DFT results

Compound; Space group; System; Theory; Peak τ-scaled power factor σS²/τ at 300 K [×10¹⁰ W/(m K² s)]; Peak τ-scaled power factor σS²/τ at 600 K [×10¹⁰ W/(m K² s)]; Peak τ-scaled power factor σS²/τ at 900 K [×10¹⁰ W/(m K² s)]
CsNa3Li12Ge4O16; I4/m, #87; n-type carriers; HSE06 with spin–orbit coupling; 2.9; 8.0; 14
SrLaAuTe2Se; Cmcm, #63; p-type carriers; HSE06 with spin–orbit coupling; 4.8; 14; 23